First-principles data

Formula; Symmetry; Case; Theory; Result
Y7B3; Pmmm; -; r2SCAN; theoretical E_gap 0.00 eV
Th2Fe3Si4; Cmcm; -; r2SCAN; enthalpy of formation -0.57 eV/atom
Mg3MoN4; P21/m; -; HSE06; theoretical E_gap 3.31 eV
CdZn4Te5; P21; -; r2SCAN; volume 29.8 Å³ per atom
V2(CN2)N2; C2/m; (0 0 1) slab; r2SCAN; surface energy 0.32 J/m2
Sc2IrO5; C2/c; -; r2SCAN; "largest local moment 0.42 μ_B; saturation magnetic polarisation J_s 0.00 T; energy of the lowest non-ferromagnetic order relative to the ferromagnetic state -35 meV per magnetic atom"
InAlSe2S; P3m1; -; r2SCAN+rVV10; "ρ 4.59 g cm⁻³; energy relative to competing phases 72 meV atom⁻¹; E_coh 3.83 eV/atom"
Sc2PdGe; P21/m; (001) surface; r2SCAN; surface energy 1.38 J/m2
CsMoO3F; P-421m; -; PBEsol; theoretical direct band gap 1.60 eV
KSrNbMoO6; Fddd; -; r2SCAN; "largest local moment 0.73 μ_B; saturation magnetic polarisation J_s 0.00 T; absolute spin polarisation at the Fermi level 0.00 %; energy of the lowest non-ferromagnetic order relative to the ferromagnetic state -38 meV per magnetic atom"
cobalt(III) oxide hydroxide (CoO(OH)); Pnma; -; HSE06; theoretical direct band gap 4.18 eV
Fe3(PO4)(OH)6·3H2O; R3m; -; r2SCAN+U+rVV10; volume 8.7 Å³ per atom
magnesium dimolybdate (MgMo2O7); P21/c; -; r2SCAN+rVV10; bulk elastic modulus 19 GPa
BaMn2O3; Fdd2; -; r2SCAN; "ρ 5.32 g cm⁻³; E_coh 4.94 eV/atom"
RhTi4N3; P63/mmc; -; PBEsol; "ρ 6.55 g cm⁻³; energy relative to competing phases 63 meV atom⁻¹; DOS at E_F 0.42 per eV per atom"
LaHfO2(AsO4); P-1; spin polarization neglected; r2SCAN+rVV10; theoretical E_gap 4.50 eV